compound	symmetry	case	method	remark	result
bare, unpassivated (0001) surface of the α polymorph of Al$_{2}$O$_{3}$	-	surface Al atom (bonded to 3 O, and to N of the adsorbate; 0.3 Å above the adsorbate-free surface's top heavy atom; one of 3 alike) beside intact adsorbed W(NtBu)2(NMe2)2, surface concentration Γ = 0.73 nm⁻²	r2SCAN ΔSCF on r2SCAN+rVV10 geometries	its lab check passed, but had no case like this	core-level Al 2p3/2 binding-energy shift (relative to the substrate's own line) -0.51 eV; initial-state part of the Al 2p3/2 shift (relative to the substrate's own line) -0.59 eV; final-state (screening) part of the Al 2p3/2 shift (relative to the substrate's own line) 0.08 eV
C$_{2}$H$_{6}$/MoSi$_{2}$(10-11) (hexagonal phase, Si termination)	-	-	rev-vdW-DF2	this method missed its lab check on binding energies	harmonic free energy of adsorption at 10 Pa (200 °C) 0.70 eV; harmonic free energy of adsorption at 10 Pa (300 °C) 0.88 eV; harmonic free energy of adsorption at 10 Pa (400 °C) 1.06 eV
Ge–O scission in GeH$_{3}$-OH by HF$_{2}$⁻(aq)	-	microsolvated by 3 extra waters, 1 mol/L etchant, associative route	B3LYP-D4/C-PCM	this method missed its lab check; rough, as its top isn't a saddle	Gibbs energy rise at 25 °C (between the two points that set ωB97M-V's barrier) 54.5 kJ/mol
the aqueous cleavage of the Ge-Si bond of Ge(SiH3)(OH)2-SiH3 (a cluster model of SiGe) by water (helped by H3PO4)	-	3 further explicit waters, etchant at 1 mol/L, direct path with no adduct	r2SCAN-D4/SMD//B3LYP-D4	this method missed its lab check	Gibbs energy of the reactant complex relative to the separated reactants (25 °C) 0.0 kJ/mol; Gibbs energy of the first transition state relative to the separated reactants (Ge-O forms, Ge-Si breaks and H transfer, 25 °C) 163.7 kJ/mol; Gibbs energy of the intermediate relative to the separated reactants (with the bond broken and a new group on the center, 25 °C) 149.3 kJ/mol; Gibbs energy of the second transition state relative to the separated reactants (H transfer, 25 °C) 165.9 kJ/mol; Gibbs energy of the product complex relative to the separated reactants (25 °C) -3.1 kJ/mol
titanium silicide (Ti$_{5}$Si$_{3}$)	No. 193	Cu$_{\mathrm{Ti}}$ center, lowest-energy inequivalent site	RPBE on r2SCAN geometries	not checked against measurements	solution energy (against bulk Cu and bulk Ti) 1.61 eV
zinc-blende SiC	-	Mo$_{\mathrm{Si}}$ center, 1×10²⁰ cm⁻³ of defects in the +2 charge state, neglecting phonon-carrier scattering	PBEsol (partly with r2SCAN force constants) + T-matrix and Boltzmann transport	the same calculation in r2SCAN missed its lab check on dopants that give free carriers; the defect's scattering is probably a little low; may not be converged in the phonon mesh; from a small supercell, whose images affect the defect strongly	lattice thermal conductivity at 300 K (free paths limited by boundaries to 20 nm) 27.7 W/(m K); lattice thermal conductivity at 300 K (free paths limited by boundaries to 100 nm) 56.1 W/(m K); lattice thermal conductivity at 300 K (free paths limited by boundaries to 1000 nm) 88.8 W/(m K)
gas-phase dissociative ionization e⁻ + ScCl3(NCMe) → ScCl3 + MeCN⁺ + 2 e⁻	-	NCMe: acetonitrile	ωB97M-V//ωB97X-D3(BJ)	not checked against measurements	thermochemical threshold energy at 0 K 13.24 eV
the gas-phase dissociation AsO2I → AsOI + O	-	-	B2GP-PLYP-D3(BJ)//ωB97X-D3(BJ)	not checked against measurements	bond dissociation energy at 0 K 2.97 eV
amorphous In-Zn oxide (In:Zn = 5:1)	-	O atom (bonded to 4 In; 3.27 Å from the defect) at interstitial H (charge -1; as a hydroxyl; nearest metals In at 2.7 Å, In at 2.8 Å, In at 2.8 Å, In at 2.8 Å and In at 2.9 Å)	r²SCAN	not checked against measurements; a learned potential made the glass; metals trap two of the electrons, and in HSE06 such forms are almost never as stable as charge +1; includes a lasting rearrangement of the glass; without the cell's charged background, about 0.2 eV higher per unit of positive charge; with the core hole its sign may differ	initial-state O 1s binding-energy shift (relative to its element's mean in the defect-free film) 0.36 eV; initial-state O 1s binding-energy shift (relative to the same atom without the defect) -0.04 eV
gaseous MoCp(CO)(NO)	-	name: carbonyl(cyclopentadienyl)(nitrosyl)molybdenum	PBE0-D3(BJ)//ωB97X-D3(BJ)	-	electronic energy of the triplet relative to the singlet 0.19 eV
clean amorphous InGaZnO$_{4}$ surface	-	C atom (in C3H9Si; bonded to 3 H and Si; one of 3 alike) of reacted SiMe3Cl (split into C3H9Si (on O) and Cl (on Zn)), surface concentration Γ = 0.86 nm⁻²	r2SCAN on r2SCAN+rVV10 geometries	one small patch, and a learned potential made the glass; other products may be lower	Bader charge of C (ground state) -0.77 e; Bader charge of C (with the core hole, counting its charge) -1.42 e; adsorbate's gain of Bader electrons with the core hole (which overstates the charge transfer) 0.11; range of the initial-state C 1s shifts over the like atoms (highest less lowest) 0.21 eV
zinc-blende GaAs	No. 216	P–vacancy pair moving on the As sublattice, path: the lowest for long-range travel, charge -1	PBEsol	-	migration barrier 2.09 eV
the reaction Ta(CH3NCH2)* → Ta* + CH3NCH2* on Al-terminated Al3Ta(110)	-	-	r2SCAN+rVV10//rev-vdW-DF2	the same calculation in rev-vdW-DF2 missed its lab check	activation barrier from the adsorbed reactant 1.79 eV
amorphous ternary oxide containing indium and gallium in a mole ratio of 2 to 1	-	O atom (bonded to 2 In and 1 Ga; 3.72 Å from the defect) at an O vacancy holding two H (charge +2; as one H on metal and a hydroxyl; the missing O was bonded to 3 In and 1 Ga; nearest metals In at 2.1 Å, Ga at 2.1 Å, In at 2.4 Å, In at 2.6 Å and In at 3.3 Å)	HSE06 on r2SCAN geometries	such values missed their lab check; a learned potential made the glass	quadrupole coupling C_Q of ¹⁷O 5.47 MHz
bare NiSi(010), in the setting Pnma, whose b is the shortest axis	-	F atom (bonded to W, and to Ni of the surface) of intact adsorbed WF6, coverage 0.89 per nm²	r2SCAN+rVV10	the thin slab distorts; the surface is metastable, as it has a lower form; partly dissociated, with a bond stretched by over 18%; at best metastable, as a reacted form is lower	bond length F-W 1.93 Å; bond length F-Ni (to the surface) 2.15 Å; height above the adsorbate-free surface's top heavy atom 2.1 Å
Ni on Hf's site in free-standing monolayer 1T-HfS2	-	-	rev-vdW-DF2	not checked against measurements	formation energy when neutral (from fcc Ni and hcp Hf) 5.20 eV
La3B2N4	Immm	r2SCAN structure, axes a < b < c	HSE06 + Boltzmann transport with a constant relaxation time	the same calculation in r2SCAN missed its lab check on Hall coefficients for a constant mean free path; a component's sign depends on the scattering that is assumed; so anisotropic that a polycrystal's value can lie far from the mean	ordinary weak-field Hall coefficient at 295 K (negative if electron-like) (field along a) -16.5 ×10⁻¹⁰ m³/C; ordinary weak-field Hall coefficient at 295 K (negative if electron-like) (field along b) 8.10 ×10⁻¹⁰ m³/C; ordinary weak-field Hall coefficient at 295 K (negative if electron-like) (field along c) -1.77 ×10⁻¹⁰ m³/C; ordinary weak-field Hall coefficient at 295 K (negative if electron-like) (averaged over directions) -3.41 ×10⁻¹⁰ m³/C
HfSiO$_{4}$	No. 141	V$_{\mathrm{Hf}}$–H$_{\mathrm{i}}$ center, charge -3, C1 symmetry, local vibrational mode: the only one, mainly a stretch of O-H	r²SCAN	-	share of the mode's kinetic energy (on the defect's H) 0.94; share of the mode's kinetic energy (on an O 0.97 Å from the defect's H) 0.06; angle of the motion from the c axis (for the defect's H) 86 degrees
wurtzite ZnO	No. 186	Cu$_{\mathrm{Zn}}$–F$_{\mathrm{O}}$ center, charge +1, spin 1/2, about Cs symmetry, nucleus: Cu with 3 O at 1.87 to 1.90 Å, part of the defect and with the most spin	PBEsol on HSE06 geometries	transition-metal guests' couplings missed their lab check; much of the isotropic part may be the PAW potential's error; the orbital term is left out, and may be large	isotropic ⁶³Cu hyperfine coupling a -145 MHz
o-Hf$_{0.5}$Zr$_{0.5}$O$_{2}$(100) on a-SiO$_{2}$	-	O atom (bonded to 2 Hf at 2.10 to 2.33 Å and 2 Zr at 2.11 to 2.23 Å; 2.1 Å from the defect's centre; 3.0 Å into the orthorhombic Hf0.5Zr0.5O2 from the interface) at interstitial H (charge -1; 3.4 Å into the orthorhombic Hf0.5Zr0.5O2 from the interface) in a stack	PBEsol ΔSCF on HSE06 geometries	atoms' shifts narrowly missed their lab check; one small model of the interface; the alloy is an ordered stand-in	core-level O 1s binding-energy shift (relative to the mean line inside the orthorhombic Hf0.5Zr0.5O2 without the defect) -0.13 eV; initial-state part of the O 1s shift (relative to the mean line inside the orthorhombic Hf0.5Zr0.5O2 without the defect) -0.13 eV; final-state (screening) part of the O 1s shift (relative to the mean line inside the orthorhombic Hf0.5Zr0.5O2 without the defect) 0.00 eV
O in-diffusion saddle point for the Si termination of CoSi$_{2}$(111)	-	the most weakly bound atom of an adsorbed layer of 10.1 O atoms/nm² (5 per cell), with the others left on the surface, between its most stable site up to 2.58 Å deep and that 2.58 to 5.16 Å deep	rev-vdW-DF2	the layer reconstructs the surface, and other reconstructions may be lower; the saddle leads to a state with a displaced host atom	height of O above the clean surface's top atoms -3.35 Å; distance from O to the nearest Si 1.69 Å; distance from O to the nearest Co 1.90 Å; distance from O to the nearest other O of the layer 5.12 Å; Bader charge of O -1.55 e
gaseous AlCl2F	-	10 Pa in a N$_{2}$ background of 100 Pa	unimolecular rate theory on PBE0-D3(BJ)	the same calculation in ωB97M-V missed its lab check on main-group rates	log10 of an upper bound on the total one-step unimolecular decomposition rate in s⁻¹ (100 °C) -51.4; log10 of an upper bound on the total one-step unimolecular decomposition rate in s⁻¹ (200 °C) -37.8; log10 of an upper bound on the total one-step unimolecular decomposition rate in s⁻¹ (300 °C) -29.0; log10 of an upper bound on the total one-step unimolecular decomposition rate in s⁻¹ (400 °C) -22.9
gaseous MoHF4⁺	-	rearranged, cation of: tetrafluorohydridomolybdenum	ωB97M-V//ωB97X-D3(BJ)	spin-contaminated; lacks the spin-orbit correction	ground-state spin multiplicity 1
the reaction CCHCHCHCHCC* → CCCHCHCHCC* + H* on Mo(110)	-	-	optB88-vdW//rev-vdW-DF2	the same calculation in rev-vdW-DF2 missed its lab check	activation barrier from the adsorbed reactant 1.02 eV